Computed values

With GGA-PBEsol, we obtain for hcp copper (remark: without LO-TO splitting) a highest zone-center phonon of 261 cm⁻¹.
With MACE-MPA-0 (machine-learned potential), we obtain for CoZr$_2$N$_2$ in I4/mmm (remark: without LO-TO splitting) a highest zone-center phonon of 509 cm⁻¹.
With PET-OMAD-S (machine-learned potential), we obtain for Al$_3$Ga$_3$P$_4$Sb$_2$ in P3m1 (remark: without LO-TO splitting) a highest zone-center phonon of 425 cm⁻¹.
With GGA-PBEsol, we obtain for UH2O4 in Cmce (under biaxial strain of +1% in the (100) plane) (remark: without LO-TO splitting) a highest zone-center phonon of 3254 cm⁻¹.
Calculations on Sc2TiNbGe2 in P-4m2 with PET-OMAD-S (machine-learned potential) (remark: without LO-TO splitting) yield a highest zone-center phonon of 282 cm⁻¹.
With SevenNet-0 (machine-learned potential), we obtain for NiHfSi$_2$ in Pmn2$_1$ (remark: without LO-TO splitting) a highest zone-center phonon of 380 cm⁻¹.
Calculations on ordered SrCd$_{0.5}$Zn$_{0.5}$OTe in P3m1 with MACE-MPA-0 (machine-learned potential) (remark: without LO-TO splitting) yield a highest zone-center phonon of 522 cm⁻¹.
Calculations on Zr$_2$BP in Cmcm with PET-OMat-S (machine-learned potential) (remark: without LO-TO splitting) yield a highest zone-center phonon of 432 cm⁻¹.
With PET-MAD-S 1.6+D3(BJ) (machine-learned potential), we obtain for HgAg$_2$SiSeTe$_3$ in Cm (remark: without LO-TO splitting) a highest zone-center phonon of 385 cm⁻¹.
Calculations on Pt$_7$Co$_2$ in P$\bar{3}$1m with PET-OMat-S (machine-learned potential) (remark: without LO-TO splitting) yield a highest zone-center phonon of 202 cm⁻¹.
With rigid-ion Morse (force field), we obtain for TiZnGeO$_5$ in C2/c (remark: without LO-TO splitting) a highest zone-center phonon of 913 cm⁻¹.
With PET-OMAD-S (machine-learned potential), we obtain for SnTi$_4$C$_2$Se in P$\bar{6}$m2 (remark: without LO-TO splitting) a highest zone-center phonon of 606 cm⁻¹.